{"formula": "Si(110), with one H on each top Si atom, then modified (added HCl: 4.8 per nm²)", "case": "recoil ejection of H from the surface, kick along the outward normal to the H atom, which has 1 H-Si bond to the surface and lies 0.81 Å below the highest atom, 1.25 nm² cell at 0 K, one trajectory after a recoil of 4.299 eV", "xc": "r²SCAN molecular dynamics", "m(H) within the atomic spheres at t = 1.92 fs [μB]": 0.00, "m(H) within the atomic spheres at t = 4.11 fs [μB]": 0.00, "m(H) within the atomic spheres at t = 6.99 fs [μB]": 0.24, "m(H) within the atomic spheres at t = 11.06 fs [μB]": 0.34, "m(H) within the atomic spheres at t = 18.39 fs [μB]": 0.37, "m(H) within the atomic spheres at t = 25.87 fs [μB]": 0.38}
{"formula": "HCl-modified Ge(100) (3.1 HCl nm⁻² added to the bare p(2×2) buckled-dimer surface)", "case": "recoil ejection of H from the surface, 1.28 nm² slab at 0 K, H launched at 3.32 eV along the outward normal from 0.52 Å below the top atom, 1 bond to substrate Ge, single run", "xc": "r²SCAN molecular dynamics", "m(H) within the atomic spheres at t = 2.27 fs [μB]": 0.00, "m(H) within the atomic spheres at t = 5.33 fs [μB]": 0.23, "m(H) within the atomic spheres at t = 9.97 fs [μB]": 0.34, "m(H) within the atomic spheres at t = 16.59 fs [μB]": 0.37}
{"formula": "pristine Mo(110) after an uptake of 1.2 H atoms nm⁻²", "case": "recoil ejection of H from the surface, single trajectory, topmost H bonded to 3 Mo atoms of the slab and given 3.258 eV of kinetic energy along the outward normal, 0.84 nm² supercell, T = 0 K", "xc": "r²SCAN molecular dynamics", "m(H) within the atomic spheres at t = 2.21 fs [μB]": 0.00, "m(H) within the atomic spheres at t = 4.76 fs [μB]": 0.00, "m(H) within the atomic spheres at t = 7.48 fs [μB]": 0.00, "m(H) within the atomic spheres at t = 12.16 fs [μB]": 0.30, "m(H) within the atomic spheres at t = 18.98 fs [μB]": 0.35}